Simulation summary

At the r2SCAN+rVV10 level, tetragonal PtSnS2 [I4/mmm] shows a magnetic moment per atom of 0.00 Bohr magnetons per atom.
According to r2SCAN, Sr4Y4Mn2Fe3Zr3O24 [Cc] has a magnetic moment per atom of 0.00 Bohr magnetons per atom.
According to r2SCAN, hexagonal Mg3ScN3 [P63/mcm] has a magnetic moment per atom of 0.00 Bohr magnetons per atom.
According to r2SCAN+rVV10, TiP3N6 [C2/c] (remark: the magnetic order is undecided) has a magnetic moment per atom of 0.10 Bohr magnetons per atom.
At the r2SCAN level, trigonal Cu2Au4O3 [P-3m1] (remark: the magnetic order is undecided) shows a magnetic moment per atom of 0.09 Bohr magnetons per atom.
According to r2SCAN, tetragonal BeSiN2 [P-4m2] has a magnetic moment per atom of 0.00 Bohr magnetons per atom.
At the OFR2 level, tetragonal MnCu2 [I4/mmm] shows a magnetic moment per atom of 1.28 Bohr magnetons per atom.
According to r2SCAN, cubic NiPd6Sb [Fm-3m] has a magnetic moment per atom of 0.00 Bohr magnetons per atom.
At the r2SCAN level, monoclinic AlGe3N5 [P21] shows a magnetic moment per atom of 0.00 Bohr magnetons per atom.
According to r2SCAN, Cr3Ru4Zn [Im-3m] has a magnetic moment per atom of 0.15 Bohr magnetons per atom.
At the r2SCAN level, Li2CoNi6Ga3 [P-3m1] shows a magnetic moment per atom of 0.30 Bohr magnetons per atom.
At the r2SCAN+rVV10 level, Ga3Se4 [Amm2] shows a magnetic moment per atom of 0.00 Bohr magnetons per atom.
At the r2SCAN+rVV10 level, hexagonal ZrTaV2Se6 [P63] shows a magnetic moment per atom of 0.01 Bohr magnetons per atom.
At the r2SCAN level, rhombohedral TaRe2C2 [R-3m] shows a magnetic moment per atom of 0.00 Bohr magnetons per atom.
At the r2SCAN+rVV10 level, triclinic Mo2TeS7 [P1] shows a magnetic moment per atom of 0.00 Bohr magnetons per atom.
At the r2SCAN+rVV10 level, trigonal Mg3AgSb3 [P3m1] shows a magnetic moment per atom of 0.00 Bohr magnetons per atom.